Simulation summary

| Compound | Space group | Functional | E_g (r2SCAN+SOC) [eV] | measured |
|---|---|---|---|---|
| C4H3BrN2O | No. 14 | r2SCAN with spin–orbit coupling | 2.57 | - |
| C4H4ClCuN2S | No. 2 | r2SCAN with spin–orbit coupling | 1.13 | - |
| Cs2CdBrCl3 | Immm | r2SCAN with spin–orbit coupling | 3.41 | - |
| ThGeI6 | P-31m | r2SCAN with spin–orbit coupling | 2.24 | - |
| Ba2GeTe2F2 | No. 115 | r2SCAN with spin–orbit coupling | 0.66 | - |
| PtCs2Br2Cl4 | No. 139 | r2SCAN with spin–orbit coupling | 1.58 | - |
| MoCaLiO4Cl | No. 11 | r2SCAN with spin–orbit coupling | 4.55 | - |
| potassium scandium molybdate (KScMo2O8) | No. 164 | r2SCAN with spin–orbit coupling | 4.09 | - |
| Cs3La3HfS8 | R-3m | r2SCAN with spin–orbit coupling | 2.42 | - |
| Ga2HgLi2Cl6 | No. 2 | r2SCAN with spin–orbit coupling | 3.40 | - |
| Mg2TlCs2F7 | No. 139 | r2SCAN with spin–orbit coupling | 5.06 | - |
| LiH2F3 | No. 62 | r2SCAN with spin–orbit coupling | 9.09 | - |
| NaRbCsP | No. 164 | r2SCAN with spin–orbit coupling | 0.81 | - |
| AlInCa2Se5 | No. 36 | r2SCAN with spin–orbit coupling | 1.75 | - |
| SrIr2As2 | P3221 | r2SCAN with spin–orbit coupling | 0.15 | - |
| Ag2SrBaH6 | No. 15 | r2SCAN with spin–orbit coupling | 0.74 | - |
| SrTaO2N | Cc | r2SCAN with spin–orbit coupling | 1.55 | SrTaO2N (I4/mcm): band gap 2.1 eV |
| AgHfO(PO4) | C2/c | r2SCAN with spin–orbit coupling | 3.31 | - |
| KClO2 | Cmcm | r2SCAN with spin–orbit coupling | 2.63 | - |
| CsF5 | No. 194 | r2SCAN with spin–orbit coupling | 1.69 | - |
| wurtzite-derived Mg2SbN3 | - | r2SCAN with spin–orbit coupling | 1.98 | - |
| K2Ba2O3 | C2/m | r2SCAN with spin–orbit coupling | 1.34 | - |
| C12H15N5O8 | No. 2 | r2SCAN with spin–orbit coupling | 3.06 | - |
| RbCuCdO2 | P2/c | r2SCAN with spin–orbit coupling | 1.80 | - |